- O(2×1)/W(110) with threefold-hollow adsorption at θ_O = 0.5, surface W atom (bonded to 2 O and 10 W, and to Cl of the adsorbate; 1.1 Å below the adsorbate-free surface's top heavy atom; one of 2 alike) beside the adsorbed product of the step TiCl4 → TiCl3* + Cl*, coverage 0.88 per nm²: PBEsol ΔSCF on r2SCAN+rVV10 geometries (remark: its lab check passed, but had no case like this; the product may have lower forms) W 4f7/2 binding energy (referenced to the Fermi level, calibrated to one measured line) 31.82 eV, W 4f7/2 relative binding energy (substrate line set to zero) 0.43 eV